Q: What does r2SCAN with independent particles and HSE06's gap, at long wavelengths give for LiBe4In4Al5Si6N20 in Pc (gap: HSE06, wavelength: 589, thickness: 500)?
A: The n(0) (IPA) is 2.10 and the long-wavelength birefringence in the independent-particle approximation is 0.039.